Simulation summary

YZn5 (P6/mmm), relaxed using the r2SCAN functional / r²SCAN / resistivity–mean free path product for transport along a, constant-λ approximation 14.5 ×10⁻¹⁶ Ω m² / ρ₀λ product along c (constant mean free path approximation) 13.0 ×10⁻¹⁶ Ω m² / product of bulk resistivity and electron mean free path ρ0λ (constant λ, conductivity averaged over directions) 14.0 ×10⁻¹⁶ Ω m²
reaction Ru(MeCp)2(g) + 12 O2(g) → Ru(s) + 12 CO2(g) + 7 H2(g) / ωB97M-V with measured sublimation enthalpies (remark: this method missed its lab check) / enthalpy change of the reaction at 298 K -49.42 eV
the aqueous cleavage of the Si-O bond of Si(CH3)3-OSi(OH)3 (a cluster model of a silylated oxide or low-k film) by HF with H3O⁺, 3 further explicit waters, etchant at 1 mol/L, its parts already together, direct path with no adduct / r2SCAN-D4/SMD//B3LYP-D4 (remark: this method missed its lab check) / Δ‡G at 25 °C (greatest increase from the reactants or any preceding local minimum) 95.6 kJ mol⁻¹ / log10 of the pseudo-first-order Eyring rate constant per bond in s⁻¹ at 25 °C and 1 mol/L preassociated etchant -4.0
removal of one chlorine atom from an isolated InOCl molecule to leave InO / ωB97M-V//ωB97X-D3(BJ) (remark: not checked against measurements) / BDE(0 K) 3.10 eV
process H2O2 + Ti(OH)3(OTi(OH)3) → Ti(OH)3(OOH) + Ti(OH)4 in the aqueous phase, 1 M undissociated species in pure water, implicit solvent only / r2SCAN-D4/SMD//B3LYP-D4 (remark: checked against only a few measurements) / reaction Gibbs energy ΔrG at 25 °C 4.4 kJ mol⁻¹
lithium–gallium neutral-atom pair in isolation, lowest-energy state found, with respect to the isolated atoms / scalar-relativistic PBE0 (remark: not checked against measurements) / interaction potential at an internuclear distance of 0.3 Å 770.7 eV / interaction potential at an internuclear distance of 0.35 Å 531.1 eV / interaction potential at an internuclear distance of 0.4 Å 382.8 eV / interaction potential at an internuclear distance of 0.45 Å 285.1 eV / interaction potential at an internuclear distance of 0.5 Å 216.3 eV / interaction potential at an internuclear distance of 0.6 Å 127.0 eV
the gas-phase dissociative electron attachment e⁻ + SnMe2(OMe)2 → SnMe(OMe)2 + CH3⁻ / PBE0-D3(BJ)//ωB97X-D3(BJ) (remark: not checked against measurements) / thermochemical reaction threshold ΔE(0 K) 2.85 eV
InGaZnO4 (amorphous, clean surface), etch step COF2(g) → COF (on 1 Ga and 1 O) + F (on 2 Zn) (COF2 breaking its C-F bond), computational cell spanning 1.16 nm² in the surface plane / r2SCAN+rVV10 (remark: not checked against measurements; a higher saddle may lie on the way; one patch of a glass that a learned potential made; the path starts from an adduct; the saddle covers only a later part of the step) / Ea (from the adsorbed state) 0.28 eV / TS energy relative to isolated reactants -1.20 eV / overall forward barrier (maximum energy rise between any two states in reaction order) 0.28 eV
gas-phase reaction GaH2(NHtBu) → GaH2 + NHtBu / r2SCAN-D4//PBE0-D3(BJ) (remark: not checked against measurements) / DH_298 (bond dissociation enthalpy) 345.3 kJ mol⁻¹
reaction Rh(Cp)* → Rh* + (Cp)* on Rh(111) / RPBE//rev-vdW-DF2 (remark: DFT didn't follow the whole path) / forward barrier Ea,fwd, referenced to the adsorbed reactant 1.30 eV
gas-phase reaction GeH2Me2 → GeHMe2 + H / PBE0-D3(BJ) / DH_298 (bond dissociation enthalpy) 343.6 kJ mol⁻¹ / entropy of reaction at 298 K and 1 bar 125 J/(mol K)
a-InGaZnO (In:Ga:Zn = 2:1:3), O atom (bonded to 3 In and 1 Ga; 3.98 Å from the defect) at an O vacancy (charge 0; the missing O was bonded to 2 In and 1 Zn; nearest metals Zn at 1.7 Å, In at 1.9 Å, In at 2.1 Å, In at 3.3 Å and Zn at 3.5 Å) / LAK on r2SCAN geometries (remark: such values missed their lab check; a learned potential made the glass; it may ionize in a larger cell) / ¹⁷O NMR quadrupolar coupling parameter C_Q 1.91 MHz